At the r2SCAN meta-GGA level, a Zn atom (bonded to 4 O at 1.92 to 2.20 Å) in amorphous InGaZnO4 of low density (5.24 g/cm³) (defect-free, quenched sample 8) (remark: such values missed their lab check; a learned potential made the glass) shows a quadrupole coupling C_Q of ⁶⁷Zn of 37.9 MHz and a field-gradient asymmetry η of 0.22.